DFT results

## ScRe3Fe8Be4 (space group Pm-3m)
DFT-r2SCAN results
average volume per atom: 12.0 Å3/atom

## GdBi3O6 (space group I-42m)
r²SCAN+rVV10 results
average volume per atom: 16.9 Å3/atom

## Ni3CuGe3Si (space group Pm)
r²SCAN+rVV10 results
average volume per atom: 13.2 Å3/atom

## Zn3RuSe8 (space group R-3)
DFT-r2SCAN results
average volume per atom: 20.1 Å3/atom

## FeCo2Rh3 (space group Cmmm)
DFT-r2SCAN results
average volume per atom: 13.1 Å3/atom

## Ba3Cu2O5 (space group Pmmn)
DFT-r2SCAN results
average volume per atom: 16.8 Å3/atom

## Cs6LiTl5Sn7 (space group P1)
DFT-r2SCAN results
average volume per atom: 40.9 Å3/atom

## CoWO3(BO3) (space group P-3)
r²SCAN+U results
average volume per atom: 10.2 Å3/atom